DFT results

Calculations on AlGa2AsTe3 (space group Cm, #8) with PET-OMat-S (machine-learned potential) yield an E_f of -0.35 eV per atom.

Calculations on a thin film exposing the (100) face of indium selenide In8Se (~11 Å thick, outermost In replaced by Al) with r²SCAN (remark: doubtful) yield a WF of 4.18 eV.

With PBEsol, we obtain for Zn3BeTe2S2 (space group Cmm2, #35) a cell volume per atom of 21.9 Å3/atom.

With BEEF-vdW, we obtain for Na4Ag2SbBi (space group Amm2, #38) a conduction-band effective mass of 0.18 m_0.

With LDA, we obtain for a neutral As-site vacancy (V(As)) (next to 2 La and 4 Y) in lanthanum yttrium arsenide LaY3As4 (space group Cmmm, #65) (vs. pure elements, 48 atoms/cell) (remark: doubtful: it includes the strain energy of another functional's geometry) an E_form of 3.40 eV.

Calculations on TaNbVW9 intermetallic (space group Imm2, #44) with PET-MAD-S 1.6 (machine-learned potential) yield a bulk elastic modulus of 211 GPa.

With r2SCAN+D3(BJ), we obtain for ordered GaSe0.5S0.5 (space group Cm, #8) a cell volume per atom of 23.0 Å3/atom.

Calculations on a Sb atom occupying a S lattice site (Sb(S)) in InCu2BS4 (space group I-4, #82) (1 in every 20 substituted) with BEEF-vdW yield a total spin magnetic moment of the cell of 0.998 μB and a maximum spin magnetic moment on a single atom of 0.172 μB.

Calculations on a (010)-oriented surface of ScAsTe (space group Pnma, #62) (3.9 Å slab) with PBEsol yield a WF of 4.75 eV.

Calculations on AlIn3N4 (space group Amm2) with PBEsol yield a vt (polycrystal) of 3.000 km/s and a ΘD (elastic) of 408.3 K.

With PET-OMat-S (machine-learned potential), we obtain for a Fe atom occupying a Co lattice site (Fe(Co)) in CoIrMn2Ti2Ge2 (space group P-4m2, #115) (1 in every 4 substituted) a substitution energy of 0.05 eV.

With vdW-DF3-opt2, we obtain for a (100)-oriented surface of zirconium tantalum silicide ZrTaSi (space group P4/nmm, #129) (9.5 Å slab) a WF of 4.27 eV.